Computed values

LDA predicts that orthorhombic Co1 Ge2 Ni1(0 1 0) [Pmc2$_1$] (6.0 Å slab) has a density of states within about 0.2 eV of the Fermi level of 0.415 states/eV per atom.